DFT results

| Compound | Case | Functional | Remark | Ea,app (from the gas-phase reactant) [eV] |
|---|---|---|---|---|
| bond scission in Mo(C₆H₆)₂* to give Mo(C₆H₆)* and C₆H₆* on Mo(321) with a pre-existing CO adlayer of density 6.6 nm⁻² | 1.67 nm² of surface per periodic cell | rev-vdW-DF2 | this method missed its lab check on clean surfaces' barriers; the saddle has no imaginary mode on a rigid slab; a lower path may have been missed | -3.03 |
| CH₃CH₂I(a) → C₂H₅(a) + I(a) on Ru(0001) precovered with 1.3 hexafluoroacetylacetonato ligands/nm² | 1.59 nm² cell, hfac: hexafluoroacetylacetonate | rev-vdW-DF2 | this method missed its lab check on clean surfaces' barriers; any barrier to entering the layer is left out; further bonds break past the saddle | -1.48 |